Calculated properties

formula  symmetry  case  theory  result
δ-molybdenum mononitride  P6$_3$mc  oxygen dopant on a nitrogen site ($\mathrm{O_{N}}$) (site 2 of 2), sublattice concentration 1/16  DFT-LDA  near-Fermi-level density of states (DOS, window half-width ≈ 0.4 eV) 0.378 states/eV per atom
tetragonal AgCuIn$_4$  I422  neutral indium vacancy ($\mathrm{V_{In}}$), simulation box of 24 atoms  optB88-vdW  near-Fermi-level density of states (DOS, window half-width ≈ 0.4 eV) 0.410 states/eV per atom
tetragonal FePd$_3$Cu$_3$Al  P$\bar{4}$m2  gallium dopant on a copper site ($\mathrm{Ga_{Cu}}$) (next to 4 Al, 4 Cu and 4 Pd), doped with 16.7% gallium  GGA-PBE  near-Fermi-level density of states (DOS, window half-width ≈ 0.4 eV) 0.614 states/eV per atom; spin polarization ratio near the Fermi energy -51.81 %; total spin magnetic moment of the cell 6.833 Bohr magnetons; largest atomic spin magnetic moment 2.990 Bohr magnetons
tetragonal Ti$_2$PdZn  P4/mmm  platinum dopant on a palladium site ($\mathrm{Pt_{Pd}}$), -1% biaxial strain in the (001) plane, 1/8 doping  GGA-PBEsol  near-Fermi-level density of states (DOS, window half-width ≈ 0.4 eV) 1.062 states/eV per atom
Pd4Ni2Ge3  Amm2  Li substituting for Pd (site 3 of 3), 25% Li  r²SCAN  near-Fermi-level density of states (DOS, window half-width ≈ 0.4 eV) 0.229 states/eV per atom
cubic MnCo  Pm$\bar{3}$m  copper dopant on a cobalt site ($\mathrm{Cu_{Co}}$), sublattice concentration 1/16  GGA-PBEsol  near-Fermi-level density of states (DOS, window half-width ≈ 0.4 eV) 0.941 states/eV per atom; spin polarization ratio near the Fermi energy 61.36 %; total spin magnetic moment of the cell 63.07 Bohr magnetons; largest atomic spin magnetic moment 2.754 Bohr magnetons
orthorhombic WZrTe$_4$  Pmn2$_1$  -  DFT-LDA  near-Fermi-level density of states (DOS, window half-width ≈ 0.4 eV) 0.517 states/eV per atom
WMoCSi  Pmm2  N substituting for C, under +0.5% of biaxial strain in the (100) plane (on the ordered crystal's own axes), 25% N  GGA-PBE  near-Fermi-level density of states (DOS, window half-width ≈ 0.4 eV) 0.442 states/eV per atom